First-principles data

| compound | case | functional | remark | filled KS defect level vs. CBM, q = 0 [eV] |
|---|---|---|---|---|
| an O vacancy in amorphous InGaZnO4 (cooled at 3 K/ps) | mean over sites | HSE06 | a learned potential made the glass; probably too shallow; leaves out levels buried in the valence band, so may be too shallow; some of its traps are shallow in r2SCAN, and may ionise in a larger cell | -1.47 |